rev-vdW-DF2 predicts that AlH$_{2}$I on the mixed aluminum/rhodium-terminated RhAl (110) surface (remark: a bond is so stretched that an adsorbate may be little more than its pieces; some starts fell apart, so it may be short-lived) has a nearest surface Rh distance from adsorbate Al of 2.42 Å, a nearest-neighbor distance from adsorbate Al to surface Al of 2.94 Å, a nearest surface Rh distance from adsorbate H of 1.65 Å, a d(Al–H) in the adsorbate of 2.03 Å and a d(Al–I) in the adsorbate of 2.47 Å.